Calculations on the aqueous oxidation of the Si-B bond of Si(OH)3-BH3⁻ (a cluster model of boron-doped silicon) by HO2⁻ (concerted oxidation with 3 additional explicit waters, etchant concentration 1 mol L⁻¹) with ωB97M-V/C-PCM//B3LYP-D4 (remark: this method missed its lab check; the change with temperature is unreliable; continuum solvation is poor at so high a charge) yield a log₁₀(k_TST/s⁻¹) per bond (80 °C, [etchant] = 1 M) of -1.5.

Calculations on H3PO4-mediated Si–O bond scission in aqueous Si(OH)3-OGa(OH)2(H2O) (a molecular model of gallium silicate) (microsolvated by 3 extra waters, 1 mol/L etchant, associative route) with r²SCAN-D4/SMD//B3LYP-D4 (remark: this method missed its lab check; the change with temperature is unreliable; the metal has fewer neighbors than in many solids, so may react far more easily than its film; the metal may hold too few waters; forms with a further bridge, which can be much lower, were left out) yield a log₁₀(k_TST/s⁻¹) per bond (80 °C, [etchant] = 1 M) of 4.1.

Calculations on wet NH2O⁻ etch of the Si-B bond of SiH2(OH)-BH3⁻ (boron-doped Si cluster) (with 3 extra water molecules treated explicitly, 1 mol L⁻¹ etchant, direct pathway involving no adduct) with DLPNO-CCSD(T)/CBS//B3LYP-D4 plus ωB97M-V/SMD solvation (remark: this method missed its lab check; the change with temperature is unreliable; continuum solvation is poor at so high a charge) yield a log₁₀(k_TST/s⁻¹) per bond (80 °C, [etchant] = 1 M) of -7.7.

Calculations on B-O bond cleavage in B(OH)F-OSi(OH)3 (a borosilicate glass cluster model) by HF with H3O⁺ in aqueous solution (3 extra explicit H2O, [preassociated etchant] = 1 M, associative mechanism) with ωB97M-V/SMD//B3LYP-D4 (remark: this method missed its lab check; rough, as its top isn't a saddle) yield a log10 of the per-bond transition state theory rate in s⁻¹ at 25 °C with 1 M preformed etchant complex of 5.3.

With ωB97M-V/C-PCM//B3LYP-D4, we obtain for the aqueous cleavage of the Ge-N bond of GeF3-NHGe(OH)3 (a cluster model of the oxidised surface of a nitride of Ge) by OH⁻ (3 further explicit waters, etchant at 1 mol/L, associative path) (remark: this method missed its lab check; the change with temperature is unreliable) a log₁₀(k_TST/s⁻¹) per bond (80 °C, [etchant] = 1 M) of 6.2.

With r²SCAN-D4/SMD//B3LYP-D4, we obtain for the aqueous cleavage of the Si-O bond of Si(CH2SiH3)(OH)2-OSiH3 (a cluster model of a low-k film or a silane's monolayer) by water (helped by H3PO4) (3 further explicit waters, etchant at 1 mol/L, associative path) (remark: this method missed its lab check; the change with temperature is unreliable) a log₁₀(k_TST/s⁻¹) per bond (80 °C, [etchant] = 1 M) of -2.3 and a log₁₀(k_TST/s⁻¹) per bond (160 °C, [etchant] = 1 M) of -1.5.

With ωB97M-V/C-PCM//B3LYP-D4, we obtain for the aqueous Si(OH)F2-OSiH3 + H3PO4 reaction (Si–O cleavage, SiO2 cluster model) (microsolvated by 6 extra waters, 1 mol/L etchant, associative route) (remark: this method missed its lab check; the change with temperature is unreliable) a log₁₀(k_TST/s⁻¹) per bond (80 °C, [etchant] = 1 M) of 0.6 and a log₁₀(k_TST/s⁻¹) per bond (160 °C, [etchant] = 1 M) of 0.9.

Calculations on the aqueous oxidation of the Si-Ge bond of Si(OH)-Ge at a corner of a ten-atom cage cut from silicon and capped with H, as on a (111) face, with Si elsewhere (a cluster model of SiGe) by peracetic acid (explicit solvation by 3 extra waters, 1 molar etchant, oxidation in more than one elementary step) with LC-ωPBE-D3(BJ)/SMD//B3LYP-D4 (remark: this method missed its lab check; the change with temperature is unreliable; ωB97M-V's barriers for Ge and SiGe are far above those from measured etch rates) yield a log₁₀(k_TST/s⁻¹) per bond (80 °C, [etchant] = 1 M) of -4.9.